## pre-reaction complex of the gas-phase protolysis MoCl5 + H2O2 → Mo(OOH)Cl4 + HCl, doublet
ωB97X-D3(BJ) results
length of the Mo–Cl bond that is cleaved in the reaction: 2.32 Å
Mayer bond order for the molybdenum–chlorine bond that undergoes cleavage in the reaction: 1.01
length of the H–O bond that is cleaved in the reaction: 0.98 Å
Mayer bond order for the hydrogen–oxygen bond that undergoes cleavage in the reaction: 0.93
r(Mo–O) for the bond made in the reaction: 2.36 Å
Mayer bond index of the Mo-O bond that the reaction creates: 0.36

## polar orthorhombic (Pca21) HfO2 with uncompensated vacancies on 1.56% of the O sites, (111) film at -2% biaxial strain, Hf32O63 cell
HSE06 on r2SCAN+rVV10 geometries results
remark: not checked against measurements
computed band-gap energy (counting any defect levels): 2.85 eV

## H at an interstitial site in amorphous In-Ga-Zn oxide (In:Ga:Zn = 2:1:2 at. ratio), charge -1, with H bonded to Zn at 1.54 Å, Zn at 1.94 Å, and 2.48 Å from the nearest O
DFT (r2SCAN) results
remark: a learned potential made the glass; this method's wavenumbers just missed their lab check
highest harmonic vibrational frequency of H: 1864 1/cm
Bader charge of the hydrogen atom: -0.41 e

## a-InGaZnO (In:Ga:Zn = 1:1:2), Zn atom (bonded to 5 O at 2.00 to 2.27 Å), defect-free, quenched sample 4
DFT (r2SCAN) results
remark: such values missed their lab check; a learned potential made the glass
C_Q(⁶⁷Zn): -12.9 MHz
quadrupolar asymmetry parameter ηQ: 0.68

## HF adsorbed on Ru(0001) with an F precoverage of 9.8 nm⁻², 1.02 nm² cell
RPBE//rev-vdW-DF2 results
remark: the same calculation in rev-vdW-DF2 missed its lab check on clean surfaces; an adsorbed state may be short-lived; it binds differently on the clean surface
ΔE_ads relative to the clean surface (positive = weaker adsorption): -0.29 eV

## amorphous SiO2 with 4.1 OH per nm², reaction O-H* + Ru(tmm)(CO)3 → O-Ru(CO)3(tmm·H)* (Ru(tmm)(CO)3 = tricarbonyl(trimethylenemethane)ruthenium) at a full inhibitor layer of benzotriazole (bound by benzotriazole + OH* → C6H4N3* + H2O; 2.1 per nm²), less one molecule per cell,, 1.45 nm² cell, gas at 10 Pa
transition-state theory on HSE06-D3(BJ)//r2SCAN+rVV10 results
remark: not checked against measurements; a lower path may exist; one patch of a glass that a learned potential made; the product can fall back, so it assumes a further step that takes 1 s; the reference layer relaxed to a lower form; the slab has a lower form; with estimated vibrations
log10(net TOF / s⁻¹) at 150 °C, without competing reactions: -11.7
log10(net TOF / s⁻¹) at 250 °C, without competing reactions: -9.7
log10(net TOF / s⁻¹) at 350 °C, without competing reactions: -9.5

## a-InGaZnO (In:Ga:Zn = 1:1:4), Ga atom (bonded to 4 O at 1.83 to 1.87 Å), defect-free, quenched sample 2
r2SCAN with semicore states results
remark: such values missed their lab check; a learned potential made the glass
⁷¹Ga NMR quadrupolar coupling parameter C_Q: 15.8 MHz

## zincblende GaP, O_P, in its lowest form at each charge
hybrid DFT (HSE06) results
remark: not checked against measurements
transition level ε(0/1-) measured from the VBM: 1.48 eV
pressure derivative of the (0/-1) level position above the valence-band maximum: -19 meV/GPa
∂(E_CBM − ε(0/-1))/∂P: -1 meV/GPa

## vapor-phase AlF3(C2H4) splitting into neutral AlF3 and C2H4 fragments
CCSD(T)//ωB97X-D3(BJ) results
remark: not checked against measurements
0 K bond dissociation energy: 0.65 eV

## C–Ti pair (neutral atoms, isolated), lowest electronic state found, spin-unrestricted
scalar-relativistic PBE0 results
remark: unlike r2SCAN's
Nα − Nβ at R = 0.125 Å: 2
Nα − Nβ at R = 0.15 Å: 2
Nα − Nβ at R = 0.2 Å: 2
Nα − Nβ at R = 0.25 Å: 2
Nα − Nβ at R = 0.3 Å: 2
Nα − Nβ at R = 0.35 Å: 2

## H-saturated Si(100)-(2×1) dimer surface, one H per dimer atom, reaction Si-H* + SiH2I2 → Si-SiH2I* + HI (ligand exchange on a hydrogen-ended surface), 1.18 nm² cell
transition-state theory on ωB97M-V//r2SCAN+rVV10 with a CCSD(T) cluster correction results
remark: not checked against measurements
log10 of the number of barrier crossings per second per free site from the gas at 1 Torr, 100 °C: -16.3
log10 of the number of barrier crossings per second per free site from the gas at 1 Torr, 200 °C: -12.7
log10 of the number of barrier crossings per second per free site from the gas at 1 Torr, 300 °C: -10.3
log10 of the number of barrier crossings per second per free site from the gas at 1 Torr, 400 °C: -8.5
base-10 logarithm of the rate constant (s⁻¹) at 100 °C, with the adsorbed state as the initial state: -9.8
base-10 logarithm of the rate constant (s⁻¹) at 200 °C, with the adsorbed state as the initial state: -5.0

## HfO2/SiO2 on Si(001), O atom (bonded to 2 Si at 1.61 to 1.64 Å with an angle of 125°; 2.4 Å into the amorphous SiO2 from the SiO2/HfO2 interface nearest the channel's lower face) in a stack
HSE06 ΔSCF results
remark: atoms' shifts narrowly missed their lab check; one small model of the interface
O 1s core-level shift relative to the mean binding energy inside the amorphous SiO2 on the channel's top face: -0.23 eV

## the Si-terminated fluorite CoSi2(111) / 8.2 F atoms per nm² / Si-terminated fluorite CoSi2(111) junction, listed from the bottom up, close-packed rows parallel, the two leads aligned
DFT (r2SCAN) results
remark: this method missed its lab check; an idealized interface; a lower structure may exist
smallest work of separation among the possible fracture planes: 0.88 J m-2

## Σ3 (112)[1-10] symmetric tilt grain boundary in bcc Mo, pulled along its normal at 0 K with the lateral lattice held, 20-site bicrystal 2.7 Å across at its narrowest with boundaries 13 Å apart, 450 eV cutoff, strain counted from the clean bicrystal's length
DFT (r2SCAN) results
distance between the Mo-Mo neighbours that the load stretches most (at the highest stress): 3.45 Å
radius of the largest void, to the nearest nucleus (at the highest stress): 2.1 Å
largest lateral slip between neighbouring atoms (at the highest stress): 0.1 Å

## indium zinc oxide (amorphous, 1 In per 1 Zn), Zn atom (bonded to 5 O; 2.74 Å from the defect) at interstitial H (charge -1; as H on metal; nearest metals In at 1.8 Å, Zn at 2.3 Å, Zn at 2.6 Å, Zn at 2.7 Å and In at 3.2 Å)
DFT (r2SCAN) results
remark: not checked against measurements; a learned potential made the glass; usually not the lowest form at this charge; without the cell's charged background, about 0.2 eV higher per unit of positive charge; with the core hole its sign may differ
initial-state chemical shift of the Zn 1s binding energy from its mean in the defect-free film: 0.07 eV
initial-state Zn 1s core-level shift (CLS) from the same atom's binding energy in the pristine structure: -0.01 eV

## CH3C(CH3)OH* on Cu(111)
optB88-vdW//rev-vdW-DF2 results
remark: the same calculation in rev-vdW-DF2 missed its lab check
formation energy relative to CH4(g), H2O(g) and H2(g): 2.67 eV

## La–Gd co-doped polar o-phase Hf0.5Zr0.5O2 (Pca2_1) with La on 3.12% and Gd on 3.12% of cation sites, compensated by vacancies on 1.56% of O sites, stress-free, one quasi-random Hf15Zr15LaGdO63 cell
hybrid DFT (HSE06) results
remark: not checked against measurements; 4f levels left out
computed band-gap energy (counting any defect levels): 4.98 eV

## gas-phase dissociative ionization e⁻ + SiMe2(NHSiMe3) → SiMe2 + NHSiMe3⁺ (rearranged) + 2 e⁻
ωB97M-V//ωB97X-D3(BJ) results
remark: not checked against measurements
thermochemical onset at 0 K: 9.19 eV

## Pt(MeCp)Me3 adsorbed on bare Co(0001), coverage 1.19 per nm², reacted: split into PtC7H10 (on Co) and 2 × CH3 (on Co), 5 Pt-C bonds opened
vdW-DF2 results
remark: the same calculation in r2SCAN+rVV10 missed its lab check; other products may be lower
adsorption energy of the reacted state relative to the gas-phase molecule (negative if exothermic): -1.33 eV

## gaseous GeCl2(PMe3), name: dichloro(trimethylphosphine)germanium
binary-encounter-Bethe (BEB) theory on Hartree-Fock orbitals with an ωB97M-V threshold results
remark: not checked against measurements
total ionization cross section at an incident electron energy of 10 eV: 0.465 Å²
total ionization cross section at an incident electron energy of 12 eV: 1.31 Å²
total ionization cross section at an incident electron energy of 15 eV: 3.83 Å²
total ionization cross section at an incident electron energy of 20 eV: 8.77 Å²
total ionization cross section at an incident electron energy of 30 eV: 15.7 Å²
total ionization cross section at an incident electron energy of 50 eV: 21.0 Å²

## ZrGeSb (space group P4/nmm), r2SCAN structure
r2SCAN with spin–orbit coupling + Boltzmann transport with a constant mean free path results
remark: not checked against measurements
relative resistivity change in a transverse magnetic field (orbital effect, averaged over three axes, B times mean free path of 100 T nm): 1.5 %
relative resistivity change in a transverse magnetic field (orbital effect, averaged over three axes, B times mean free path of 1000 T nm): 45 %
orbital Δρ/ρ (B ∥ I, three-axis average, Bℓ = 100 T nm): 0.53 %
orbital Δρ/ρ (B ∥ I, three-axis average, Bℓ = 1000 T nm): 15 %

## gas-phase reaction AuMe3(C2H4) → AuMe3 + C2H4
PBE0-D3(BJ) results
shortest Au-C bond length to the leaving ligand in the reactant: 2.289 Å
r_max(Au–C), leaving ligand, reactant: 2.294 Å
total Wiberg-Mayer bond index to the leaving ligand: 0.45
atoms-in-molecules (AIM) charge on the leaving ligand in the reactant: 0.12 e
vertical electronic dissociation energy (unrelaxed fragments): 129 kJ mol⁻¹

## Cl⁻ formation from gaseous CFCl by electron-induced ion-pair dissociation, leaving CF⁺
CCSD(T)//ωB97X-D3(BJ) results
remark: not checked against measurements
thermochemical onset at 0 K: 8.92 eV

## a-InGaZnO (In:Ga:Zn = 1:4:1), O atom (bonded to 1 Ga and 2 Zn; 2.63 Å from the defect) at an O vacancy holding one H (charge -1; as H on metal; the missing O was bonded to 1 In and 2 Ga; nearest metals Ga at 1.5 Å, In at 1.6 Å, Ga at 2.3 Å, Ga at 3.3 Å and Zn at 3.6 Å)
LAK on r2SCAN geometries results
remark: such values missed their lab check; a learned potential made the glass; metals trap two of the electrons, and in HSE06 such forms are almost never as stable as charge +1
¹⁷O quadrupolar coupling constant C_Q: 5.47 MHz